formula & symmetry & system & functional & result \\
\hline
sodium manganese(III) oxide & P2/c & uniaxial [001] strain of -1.5% & PBEsol & largest Mn–ligand distance in the first coordination shell 1.921 Å; mean strain normal to the load axis 0.338 % \\
Pt$_{5}$Mn$_{3}$ & P2/m & -1% (001) biaxial strain & PBEsol & largest Mn–ligand distance in the first coordination shell 2.799 Å; out-of-plane strain normal to (001) 0.816 % \\
FeMnGe & Pmmn & under 4 GPa pressure & r2SCAN & largest Mn–ligand distance in the first coordination shell 3.138 Å; volumetric strain -2.893 % \\